AgCCd2Cl (P4/mmm, no. 123) by r2SCAN -> volume 18.4 Å³/atom